{"compound": "polar orthorhombic (Pca21) HfO2 with Y on 3.12% of the cation sites and H on 1.56% of the anion sites", "system": "stress-free, one quasi-random Hf31YO63H cell", "method": "r2SCAN+rVV10", "remark": "not checked against measurements", "direction-averaged optical permittivity": 4.72}
{"compound": "Y,V-codoped polar orthorhombic Hf0.5Zr0.5O2 (Pca2₁) with 9.38% Y and 9.38% V on the cation sites", "system": "no applied stress, one SQS realization with cell contents Hf13Zr13Y3V3O64", "method": "r2SCAN+rVV10", "remark": "not checked against measurements; the polar phase is strongly distorted", "direction-averaged optical permittivity": 5.04}
{"compound": "P21/c Hf0.5Zr0.5O2 co-doped with 6.25% Sc on the cation sublattice and 3.12% H on the anion sublattice", "system": "no applied stress, one SQS realization with cell contents Hf15Zr15Sc2O62H2", "method": "DFT-PBEsol", "remark": "not checked against measurements", "direction-averaged optical permittivity": 5.12}
{"compound": "tetragonal (P42/nmc) HfO2 with N on 3.12% of the anion sites and H on 3.12% of the anion sites", "system": "stress-free, Hf32O60N2H2 cell", "method": "DFT-r2SCAN", "remark": "not checked against measurements; the tetragonal cell is distorted, and is tetragonal only on average", "direction-averaged optical permittivity": 4.83}
{"compound": "P21/c Hf0.5Zr0.5O2 with 6.25% of the cations replaced by Na, charge-balanced by O vacancies at 4.69% site concentration", "system": "no applied stress, one SQS realization with cell contents Hf15Zr15Na2O61", "method": "DFT-PBEsol", "remark": "not checked against measurements", "direction-averaged optical permittivity": 4.90}
{"compound": "polar orthorhombic (Pca21) HfO2 with Sr on 6.25% of the cation sites and Ta on 12.5% of the cation sites", "system": "stress-free, one quasi-random Hf26Ta4Sr2O64 cell", "method": "DFT (LDA)", "remark": "not checked against measurements", "direction-averaged optical permittivity": 5.23}
{"compound": "tetragonal (P42/nmc) phase of HfO2 doped with Be on 3.12% of cation sites, with 1.56% of the O sites vacant for charge compensation", "system": "polar-phase (111) in-plane lattice, ε_∥ = -2%, this phase in its lowest-energy epitaxial orientation, single quasirandom Hf31BeO63 supercell", "method": "DFT (LDA)", "remark": "not checked against measurements; the tetragonal cell is distorted, and is tetragonal only on average", "direction-averaged optical permittivity": 5.09}
{"compound": "Pca2₁ Hf0.25Zr0.75O2 with 12.5% La on cation sites, compensated by vacancies on 3.12% of O sites", "system": "no applied stress, one SQS realization with cell contents Zr21Hf7La4O62", "method": "DFT-HSE06", "remark": "not checked against measurements; the polar phase is strongly distorted", "direction-averaged optical permittivity": 4.52}
{"compound": "Y/Cl co-substituted polar orthorhombic ZrO2, Y at 6.25% of the cation sublattice and Cl at 3.12% of the anion sublattice", "system": "no applied stress, one SQS realization with cell contents Zr30Y2O62Cl2", "method": "DFT-r2SCAN", "remark": "not checked against measurements", "direction-averaged optical permittivity": 5.02}
{"compound": "monoclinic (P21/c) ZrO2 with Zn on 6.25% of the cation sites and W on 6.25% of the cation sites", "system": "stress-free, one quasi-random Zr28Zn2W2O64 cell", "method": "DFT-PBEsol", "remark": "not checked against measurements", "direction-averaged optical permittivity": 5.45}
{"compound": "monoclinic (P21/c) ZrO2 with Y on 3.12% of the cation sites and Cl on 1.56% of the anion sites", "system": "stress-free, one quasi-random Zr31YO63Cl cell", "method": "r2SCAN+rVV10", "remark": "not checked against measurements", "direction-averaged optical permittivity": 4.91}
{"compound": "Ca/W co-substituted HfO2 (monoclinic, P21/c) with cation fractions of 6.25% and 6.25%, respectively", "system": "no applied stress, one SQS realization with cell contents Hf28Ca2W2O64", "method": "DFT-HSE06", "remark": "not checked against measurements", "direction-averaged optical permittivity": 4.33}